First-principles data

Formula; Symmetry; Method; Remark; Formation energy [eV per atom]
magnesium manganese bromide (Mg2MnBr6); #162; LAK; doubtful: it includes the strain energy of another functional's geometry; -1.71
intermetallic Sc5SnBi4; #87; r2SCAN+D3(BJ)+SOC; doubtful: it includes the strain energy of another functional's geometry; -0.79